{"compound": "Zn on Si's site near the interface of pseudomorphic Si0.75Ge0.25 on Si(001)", "system": "2.0 Å on the Si side of interface 1, site bonded to 4 Si atoms", "method": "HSE06 hybrid DFT", "remark": "one site in one model; one charge is only metastable; a charge may be bound only by the small cell; this method missed its lab check", "Fermi level position above the Si0.75Ge0.25 VBM where the stable charge state changes between +1 and 0 [eV]": -0.20, "depth of the (+1/0) level below the Si0.75Ge0.25 conduction band minimum [eV]": 1.12, "Fermi energy relative to the Si VBM at which charge states +1 and 0 are equally stable [eV]": 0.06, "EC − Et (+1/0, Si) [eV]": 1.07}
{"compound": "N on Si's site near the interface of SiO2 on Si0.75Ge0.25(001) strained to Si", "system": "2.4 Å from interface 1 on the Si0.75Ge0.25 side", "method": "HSE06 hybrid DFT", "remark": "one site in one model; one charge is only metastable; includes a wider rearrangement of the stack; this method missed its lab check", "Fermi level position above the Si0.75Ge0.25 VBM where the stable charge state changes between +1 and 0 [eV]": -0.05}